First-principles data

PBE predicts that ReMoO6 [Cmmm, #65] (biaxial ε∥ = +0.75%, (100) plane) has a maximum first-shell Mo–neighbour separation r_max of 1.937 Å and a strain perpendicular to the (100) plane of -0.236 %. PBE+D3(BJ) predicts that WMo3S8 [Imm2] (-1% biaxial strain in the (010) plane) has a maximum first-shell Mo–neighbour separation r_max of 2.399 Å and a strain perpendicular to the (010) plane of 0.349 %. PBE+D3(BJ) predicts that Mo2SSe2Te [Cm, #8] (under 1 GPa pressure) has a maximum first-shell Mo–neighbour separation r_max of 2.700 Å and a volumetric strain of -1.863 %. r²SCAN+D3(BJ) predicts that W3MoS6Te2 [Pm, #6] (biaxial ε∥ = +0.75%, (001) plane) has a maximum first-shell Mo–neighbour separation r_max of 2.705 Å and a strain perpendicular to the (001) plane of -0.322 %. PBE+D3(BJ) gives Mo3ReS7Te [Cm, #8] (biaxial ε∥ = +1.5%, (100) plane) a maximum first-shell Mo–neighbour separation r_max of 2.443 Å and a strain perpendicular to the (100) plane of -0.768 %. PBE+D3(BJ) predicts that W3MoSe4Te4 [Pmm2] (+1% uniaxial strain along [001]) has a maximum first-shell Mo–neighbour separation r_max of 2.722 Å and an average strain perpendicular to the loading direction of -0.197 %. PBEsol gives HfMoPt8 [P-1] (-2.4% uniaxial strain along [001]) a maximum first-shell Mo–neighbour separation r_max of 2.809 Å and an average strain perpendicular to the loading direction of 0.826 %. PBE+D3(BJ) predicts that NbWMo2S8 [Cm, #8] (under 1.5 GPa pressure) has a maximum first-shell Mo–neighbour separation r_max of 2.410 Å and a volumetric strain of -2.523 %.